First-principles data

When the reaction H2S(g) → S(surface) + H2(g) on Ru(0001) surface carrying 4.0 adsorbed sulfur atoms per nm², with no termination before adsorption (lateral cell area of 0.76 nm²) is calculated with r2SCAN+rVV10 (remark: this method missed its lab check), the mean reaction energy (from zero up to this coverage) is -2.86 eV. We ran ωB97M-V//ωB97X-D3(BJ) on the gas-phase dissociative ionization e⁻ + GaCpCl2 → GaCl2⁺ + Cp + 2 e⁻ (remark: not checked against measurements) and found that its thermochemical threshold energy at 0 K is 10.71 eV. We ran rev-vdW-DF2 on an ordered monolayer of the phosphonic acid C18H39O3P (R-PO(OH)2 → RPO3H* + H*, R = octadecyl, H* on a surface anion) on bare monoclinic ZrO2(-111) (4.51 molecules per nm², 2 per cell) (remark: this kind of calculation missed its lab check; such tilts were far too large; a proton has passed between the heads, so the equation gives their average form) and found that its mean tilt of the tails from the surface normal is 40 degrees. When the band of the symmetric Mo-Cl stretch of Cl bonded to Mo (mixed with the motion of the slab's own bonds; one mode per cell) at the reacting site after the step Si-H* + MoCl5 → Si-MoCl4* + HCl on Si(100)-(2×1), with one H on each dimer atom (1.2 nm² cell) is calculated with rev-vdW-DF2 (remark: the product may have lower forms), the mean length of the stretching bonds is 2.266 Å. We ran a collision-limit estimate on PBE0-D3(BJ) on the gas-phase reaction FeCpMe(CO)2 → FeCpMe(CO) + CO (remark: not checked against measurements) and found that its log10 of an upper bound on the high-pressure rate constant in s⁻¹ (200 °C) is 5.2, its log10 of an upper bound on the high-pressure rate constant in s⁻¹ (300 °C) is 7.6 and its log10 of an upper bound on the high-pressure rate constant in s⁻¹ (400 °C) is 9.4. We ran r²SCAN on an O atom (bonded to 3 In and 1 Zn; 2.78 Å from the defect) at an O vacancy (charge 0; the missing O was bonded to 4 In; nearest metals In at 1.9 Å, In at 2.1 Å, In at 2.2 Å, In at 2.4 Å and Zn at 3.5 Å) in In-Zn-O in the amorphous phase (In:Zn at. ratio 1:1) (remark: such values missed their lab check; a learned potential made the glass; it may ionize in a larger cell) and found that its quadrupole coupling C_Q of ¹⁷O is 2.35 MHz and its field-gradient asymmetry η is 0.53. When the gas-phase reaction SiH3(vinyl) → SiH4 + C2H2 is calculated with ωB97M-V//PBE0-D3(BJ) (remark: not checked against measurements), the reaction enthalpy at 298 K is 173.8 kJ/mol, the Gibbs energy of reaction at 298 K and 1 bar is 139 kJ/mol, the Gibbs energy of reaction at 500 K and 1 bar is 114 kJ/mol and the Gibbs energy of reaction at 700 K and 1 bar is 89 kJ/mol. When a Hf atom (bonded to 7 O at 2.07 to 2.23 Å; 3.7 Å into the amorphous HfO2 from the interface) in a stack of overlayer of HfO2 on (001)-oriented InAs terminated by indium atoms is calculated with HSE06 ΔSCF (remark: atoms' shifts narrowly missed their lab check; one small model of the interface; the frozen core made Hf's shifts 21% too large in test molecules), the core-level Hf 4f binding-energy shift (relative to the mean line inside the amorphous HfO2) is 0.45 eV. When the aqueous cleavage of the Hf-O bond of Hf(OH)3-OZr(OH)3 (a cluster model of doped or mixed HfO2) by acid hydrolysis with H3O⁺ (3 additional explicit water molecules, 1 M etchant, hydrolysis) is calculated with LC-ωPBE-D3(BJ)/SMD//B3LYP-D4 (remark: this method missed its lab check; the change with temperature is unreliable; the metal has fewer neighbors than in many solids, so may react far more easily than its film; the metal may hold too few waters; ωB97M-V's barriers on metals are below measured ones; forms with a further bridge, which can be much lower, were left out), the log10 of the Eyring rate per bond in s⁻¹ (80 °C, 1 mol/L of etchant) is 3.8 and the log10 of the Eyring rate per bond in s⁻¹ (160 °C, 1 mol/L of etchant) is 5.4. We ran DD-r2SCAN on interstitial B in monoclinic HfO2 (P21/c) (net spin 1 μB at charge -2 and 0 μB at charge -3, in a metastable form at charge -2) (remark: one charge is never the lowest (negative U)) and found that its transition level above valence band (-2/-3) is 5.03 eV and its transition level below conduction band (-2/-3) is 1.55 eV. We ran PBE0-D3(BJ)//ωB97X-D3(BJ) on dissociative ionization of gaseous SiF3(NH2) to SiF3⁺ + NH2 + 2e⁻ by electron impact (remark: not checked against measurements) and found that its thermochemical threshold energy at 0 K is 14.14 eV. When the reaction of SiH2Cl2 with HI to form SiHCl2I and H2 in the gas phase is calculated with transition-state theory with Eckart tunneling on r2SCAN-D4//ωB97X-D3(BJ) (remark: the same calculation in ωB97M-V missed its lab check on rates), the log10 of the rate constant in cm³ molecule⁻¹ s⁻¹ (100 °C, high-pressure limit) is -32.1, the log10 of the rate constant in cm³ molecule⁻¹ s⁻¹ (200 °C, high-pressure limit) is -28.0, the log10 of the rate constant in cm³ molecule⁻¹ s⁻¹ (300 °C, high-pressure limit) is -25.3 and the log10 of the rate constant in cm³ molecule⁻¹ s⁻¹ (400 °C, high-pressure limit) is -23.4. When the O_{i} defect in Os (P63/mmc) (energetically preferred site, O with 4 neighboring Os) is calculated with r²SCAN (remark: rough, from a coarse k-mesh), the relaxation volume is 11.2 Å³. When an O atom (bonded to 4 In; 3.09 Å from the defect) at interstitial H (charge +1; as a hydroxyl; nearest metals In at 2.6 Å, In at 2.7 Å, In at 2.9 Å, In at 3.0 Å and In at 3.2 Å) in In-Zn-O in the amorphous phase (In:Zn at. ratio 5:1) is calculated with LAK on r2SCAN geometries (remark: such values missed their lab check; a learned potential made the glass), the quadrupole coupling C_Q of ¹⁷O is 2.16 MHz. When the hcp Ru(0001) / Y-terminated CrB-type YSi(010) junction (bottom-up sequence, lattice matching 16:6 (surface cells), largest strain 1.4%, in-plane rotation of close-packed rows 23° per successive crystal) is calculated with r2SCAN + Landauer transport (remark: this method missed its lab check on sharp joins of pure metals; an idealized interface), the specific resistance is 4.08 fΩ m², the mean electron reflection probability (incident from the lower Ru) is 90.4 %, the mean electron reflection probability (incident from the upper YSi) is 42.6 % and the Landauer conductance per area is 0.1629 ×10¹⁵ S/m². We ran PBE0-D3(BJ)/SMD//B3LYP-D4 on the bond-cleaving attack of water, assisted by ethylenediamine (en), on the Si–N bond of the Si3N4 cluster model Si(OH)3-NHSiH3 in the aqueous phase (microsolvated by 3 extra waters, 1 mol/L etchant, associative route) (remark: this method missed its lab check) and found that its Gibbs energy of the reactant complex relative to the separated reactants (25 °C) is -4.2 kJ/mol, its Gibbs energy of the first transition state relative to the separated reactants (Si-O forms and H transfer, 25 °C) is 50.8 kJ/mol, its Gibbs energy of the first intermediate relative to the separated reactants (adduct, 25 °C) is 35.1 kJ/mol, its Gibbs energy of the second transition state relative to the separated reactants (H transfer, 25 °C) is 58.9 kJ/mol, its Gibbs energy of the second intermediate relative to the separated reactants (adduct, 25 °C) is 26.8 kJ/mol and its Gibbs energy of the third transition state relative to the separated reactants (Si-N breaks, 25 °C) is 29.8 kJ/mol. When the Ca_{Al} defect in 2H-AlN is calculated with r2SCAN with HSE06 band edges (remark: a further charge may be stable; this method missed its lab check), the highest stable charge is 0.00 e and the lowest stable charge is -1 e. We ran r2SCAN with semicore states on an O atom (bonded to 3 In and 1 Ga at 1.92 to 2.24 Å) in amorphous In-Ga-Zn oxide (In:Ga:Zn = 4:2:3) (defect-free, quenched sample 3) (remark: such values missed their lab check; a learned potential made the glass) and found that its quadrupole coupling C_Q of ¹⁷O is 1.68 MHz. We ran HSE06 (relaxed in HSE06) + transition-state theory with r2SCAN prefactors on V_O defect in amorphous In-Ga-Zn oxide, In/Ga/Zn = 2/1/3 (162-atom supercell, sample 7) (remark: a learned potential made the glass; not checked against measurements) and found that its log10 of the defect's diffusivity in cm²/s (at 100 °C, Fermi level at the conduction band minimum, with trapping at charge 0) is -20.0, its log10 of the defect's diffusivity in cm²/s (at 200 °C, Fermi level at the conduction band minimum, with trapping at charge 0) is -16.0, its log10 of the defect's diffusivity in cm²/s (at 300 °C, Fermi level at the conduction band minimum, with trapping at charge 0) is -13.4 and its log10 of the defect's diffusivity in cm²/s (at 400 °C, Fermi level at the conduction band minimum, with trapping at charge 0) is -11.6. We ran ωB97M-V//ωB97X-D3(BJ) on gaseous TeBr (name: tellurium monobromide) and found that its change in the cation's energy on relaxing from the neutral's geometry is -0.05 eV and its change in the anion's energy on relaxing from the neutral's geometry is -0.11 eV. We ran optB88-vdW//rev-vdW-DF2 on a HF adsorbate on γ-phase TiAl(110) with Al termination (remark: the same calculation in rev-vdW-DF2 missed its lab check on binding energies; some starts fell apart, so it may be short-lived) and found that its harmonic free energy of adsorption at 10 Pa (200 °C) is 0.63 eV, its harmonic free energy of adsorption at 10 Pa (300 °C) is 0.81 eV and its harmonic free energy of adsorption at 10 Pa (400 °C) is 0.99 eV. We ran RPBE on Ir on Si's site in CoSi2 (Fm-3m) (remark: not checked against measurements) and found that its formation energy relative to that of Ir's most stable site (extreme Co-rich limit, where a native defect costs no energy) is 1.03 eV, its formation energy relative to that of Ir's most stable site (extreme Si-rich limit, where a native defect costs no energy) is 2.39 eV and its formation energy relative to that of Ir's most stable site (chemical potentials midway between their two extremes) is 1.71 eV. We ran HSE06 on r2SCAN geometries on an In atom (neighbours O at 2.03, 2.03, 2.08 and 2.12 Å; nearest metal Zn at 3.13 Å; 2.14 Å from the defect) at an O vacancy (charge +1; the missing O was bonded to 1 In and 3 Zn; nearest metals Zn at 1.7 Å, Zn at 1.9 Å, In at 2.1 Å, Zn at 2.5 Å and Ga at 3.6 Å) in amorphous In-Ga-Zn-O (In:Ga:Zn = 1:1:4) (remark: not checked against measurements; a learned potential made the glass; it may ionize in a larger cell; this method's Ga and In couplings were 30 to 70% too small in two measured radicals; the isotropic part lacks core polarization; this form is never the stable one in HSE06) and found that its isotropic ¹¹⁵In hyperfine coupling is 426 MHz, its principal ¹¹⁵In hyperfine value (smallest in size) is 398 MHz, its principal ¹¹⁵In hyperfine value (middle in size) is 403 MHz and its principal ¹¹⁵In hyperfine value (largest in size) is 478 MHz. We ran BEEF-vdW + harmonic transition-state theory on rescaled rev-vdW-DF2 geometries and vibrations on migration of the O atom deeper into Rh at its (110) surface (1.6 O nm⁻², initial state: lowest-energy site ≤ 2.15 Å deep, final state: lowest-energy site 2.15–4.3 Å deep) and found that its log10 of the rate constant in s⁻¹ (200 °C) is 0.4, its log10 of the rate constant in s⁻¹ (300 °C) is 2.6 and its log10 of the rate constant in s⁻¹ (400 °C) is 4.2.